Simulation summary

[r2SCAN meta-GGA] BaB₄Se₇ in #31: magnetic moment = 0.0 μ_B/atom
[r2SCAN+rVV10] Ca2Cd2Te3Se in C2: magnetic moment = 0.0 μ_B/atom
[r2SCAN+U] La₂MgMnO₆ in #148: magnetic moment = 0.0 μ_B/atom
[r2SCAN meta-GGA] Rb3V5O14 in P31m: magnetic moment = 0.0 μ_B/atom
[r2SCAN meta-GGA] HfP in Fm-3m: magnetic moment = 0.0 μ_B/atom
[r2SCANh] InGa26N27 in Fm-3m: magnetic moment = 0.0 μ_B/atom
[r2SCAN meta-GGA] Zn₃Te₂Se in #9: magnetic moment = 0.0 μ_B/atom
[r2SCAN+rVV10] Pb₂Se₅ in #1: magnetic moment = 0.0 μ_B/atom
[r2SCAN meta-GGA] Sc2MgO in P63/mmc: magnetic moment = 0.0 μ_B/atom
[HSEsol] Bi₃AlTa₁₂O₃₆ in #8: magnetic moment = 0.0 μ_B/atom
[HSE06 hybrid DFT] Ca₈Sn₁₅GeO₄₀ in #8: magnetic moment = 0.0 μ_B/atom
[r2SCAN meta-GGA] Sr₇Mn₄GeSb₄O₂₄ in #1: magnetic moment = 0.4 μ_B/atom